Calculated properties

At the r²SCAN level, an interstitial hydrogen atom (H_{i}) in zinc-blende GaSb in F-43m (defect charge of -1) shows an on-site spring constant k_min of hydrogen in the most compliant direction of 1.6 eV/Å², a H self-force constant in the principal direction of intermediate stiffness of 1.6 eV/Å² and an on-site spring constant k_max of hydrogen in the direction of greatest stiffness of 10.2 eV/Å².